In2Ga3Sb5 (I-4m2)
functional: r2SCAN+D3(BJ)
formation energy from the elements: -0.19 eV atom⁻¹